First-principles data

Crystal & Case & Theory & Remark & Result \\
\hline
Ga_Si near the SiO$_{2}$/Al$_{0.25}$Ga$_{0.75}$N polar-face interfaces & 5.8 Å into amorphous SiO$_{2}$ from interface 2 (N face, (000$\bar{1}$), of Al$_{0.25}$Ga$_{0.75}$N), site bonded to 4 O & DFT-HSE06 & one site in one model; a metastable level; this method missed its lab check & vertical level above valence band of Al0.25Ga0.75N (charge 0 to -1) 2.35 eV; relaxation energy after the vertical transition (charge 0 to -1) 1.64 eV; mass-weighted displacement ΔQ between the charge states (0/-1) 3.2 amu^½ Å \\
near-interface V_Ga for Si$_{3}$N$_{4}$ on polar-face Al$_{0.25}$Ga$_{0.75}$N & at 5.8 Å into Al$_{0.25}$Ga$_{0.75}$N off interface 1, the Al$_{0.25}$Ga$_{0.75}$N (0001) metal-polar face bordering Si$_{3}$N$_{4}$, with bonds to 4 N & DFT-HSE06 & one site in one model; a metastable level; a broken-symmetry spin state; this method missed its lab check & vertical level above valence band of Al0.25Ga0.75N (charge +1 to 0) 1.36 eV; relaxation energy after the vertical transition (charge +1 to 0) 0.39 eV; vertical level above valence band of Al0.25Ga0.75N (charge 0 to +1) 0.60 eV; relaxation energy after the vertical transition (charge 0 to +1) 0.37 eV; mass-weighted displacement ΔQ between the charge states (+1/0) 1.5 amu^½ Å \\